Simulation summary

Formula	Space group	Functional	Remark	Result
Y3As2Te	P-3m1	r2SCAN+rVV10	-	formation energy -1.81 eV per atom
MgAl2O4	Pnma	DFT-HSE06	-	calculated band gap 5.87 eV
GaSc4C2S	P-6m2	DFT-r2SCAN	-	reflectivity (450 nm) 35 %; reflectivity (550 nm) 41 %; reflectivity (633 nm) 44 %; reflectivity (650 nm) 45 %
copper tungstate (CuWO4)	P-1	DFT-r2SCAN	-	second-order elastic constant C45 8.0 GPa; second-order elastic constant C46 2.8 GPa; second-order elastic constant C56 -11.4 GPa
SnIn2Ca5	I4/mcm	DFT-r2SCAN	-	average Bader charge of Ca 1.31 e; average Bader charge of In -1.95 e; average Bader charge of Sn -2.65 e
Ni8Al2Sn	C2/m	DFT-r2SCAN	-	ε2^inter(0.5 eV) 80; ε2^inter(0.75 eV) 52; ε2^inter(1 eV) 40; ε2^inter(1.25 eV) 32; ε2^inter(1.5 eV) 24; ε2^inter(2 eV) 16
Au5La4Ba	P4/mmm	DFT-r2SCAN	-	principal EFG component Vzz at the Ba site -7.34 ×10²¹ V/m²; Ba quadrupolar asymmetry parameter ηQ 0.00; modulus of the barium nuclear quadrupole coupling e²Qq/h 41.9 MHz; frequency of the uppermost Ba NQR line 20.9 MHz
Al6CuLa	P4/mmm	DFT-r2SCAN	metallic, and in good metals electrons carry most of the heat	κel at 300 K from the Wiedemann–Franz relation 31 W m⁻¹ K⁻¹; B/G ratio 1.72; longitudinal acoustic velocity 6.08 km/s; transverse elastic wave velocity vt 3.48 km/s; mean acoustic wave velocity 3.86 km/s; θD 430 K; minimum lattice thermal conductivity 1.0 W m⁻¹ K⁻¹